Simulation summary

| crystal | space group | functional | remark | formation energy [eV per atom] |
|---|---|---|---|---|
| tetragonal SrCuO₂ | - | r2SCAN | - | -1.95 |
| LaYBi₂ | R3̄m, #166 | mBEEF | doubtful: it includes the strain energy of another functional's geometry | -1.12 |